Simulation summary

Calculations on Al in an interstitial position in Zr3YN4 (Pm-3m) with DFT-r2SCAN (remark: with one N atom pushed out of its site) yield a voltage on addition of one Al atom of -2.24 V and a lattice volume expansion due to a single aluminum interstitial of 27.5 Å^3. With DFT-r2SCAN, we obtain for In3PtNa3O8 (R-3m) a bulk elastic modulus of 94 GPa. Calculations on Pr3SeS2 (P-3m1) with r2SCAN+rVV10 yield a bulk elastic modulus of 88 GPa. With r2SCAN+rVV10, we obtain for hcp Hf(11-21) surface a surface energy per unit area of 2.33 J m⁻². With r2SCAN+rVV10, we obtain for Sn7CuPb24Te32 (R3m) a volume of 33.7 Å3/atom. With DFT-r2SCAN, we obtain for NiScSi (Pnma) a surface energy γ of the lowest-energy face in its most stable termination of 1.51 J m⁻² and a work function ϕ of the energetically favoured termination of the easiest-to-form crystal face of 3.34 eV. Calculations on SnBe16Zn15Te32(100) surface (I-4m2) with DFT-r2SCAN yield a surface energy per unit area of 0.29 J m⁻². With an optimally tuned hybrid (PBE-based), we obtain for olivine-type ScLiSiO4 a min. direct gap minus E_g (optimally tuned hybrid DFT) of 0.00 eV, an optimally tuned short-range exact-exchange fraction of 34.8 % and a ⟨r²⟩ − ⟨r⟩² of the Wannier function used for tuning of 0.92 Å². With DFT-r2SCAN, we obtain for Al16ZnSr7Si16O64 (P1) a ρ_calc of 3.03 g/cc, an energy relative to competing phases of 27 meV atom⁻¹ and an E_coh per atom of 6.36 eV atom⁻¹. Calculations on a neutral missing N atom in Zr2HfN4 (Pnma) (in the nitrogen-rich limit) with DFT-r2SCAN yield a ΔE_f of 2.95 eV. With DFT-HSE06, we obtain for Zn2GeSiN4 (P21) a calculated smallest valence-to-conduction band separation at the same k-point of 4.18 eV, a ρ_calc of 5.52 g/cc and an energy relative to competing phases of 6 meV atom⁻¹. Calculations on WBa3N4 (Pbca) with DFT-HSE06 yield a calculated smallest valence-to-conduction band separation at the same k-point of 2.93 eV, a ρ_calc of 6.23 g/cc and an energy relative to competing phases of -193 meV atom⁻¹.